Computed values

Q: What does r²SCAN give for CeNi4In [F-43m] (remark: the magnetic order is undecided)?
A: The magnetic moment is 0.06 μB/atom.